compound	symmetry	functional	absorption of a small sphere in water (400 to 700 nm) [μm²/μm³]	absorption of a small sphere in water (700 to 1350 nm) [μm²/μm³]
In3LaCa2	Cmmm, orthorhombic	r2SCAN meta-GGA	19	5.7
CaMnCoP2	I-4m2	r2SCAN meta-GGA	18	6.9
ordered LaCu2Ga1.5Al0.5	P-4m2, tetragonal	r2SCAN meta-GGA	22	5.7
Cu2V3N	P4132, cubic	r2SCAN meta-GGA	14	4.1
Ga2La6NF	Fm-3m, cubic	r²SCAN+rVV10	23	5.0
La2Ag5Al5	Pmmm	r2SCAN meta-GGA	15	5.6
Al2Rh4FeMg	P4/mmm, tetragonal	r2SCAN meta-GGA	13	4.9
YSbOSe2	P4/nmm, tetragonal	r²SCAN+rVV10	23	2.1
Sn2Sc5Ge2	Cmce, orthorhombic	r2SCAN meta-GGA	15	6.3
ordered Ba0.5Sr0.5FeO3	P4/mmm, tetragonal	r²SCAN+U	18	15
Sc4RuPd2In	R-3m	r2SCAN meta-GGA	21	9.3
TiNb3Mo	Cm	r2SCAN meta-GGA	13	3.7